Computed values

With MS1, we obtain for Cd3STe3Zn (Cm) (remark: doubtful: it includes the strain energy of another functional's geometry) a formation energy per atom of -0.49 eV atom⁻¹.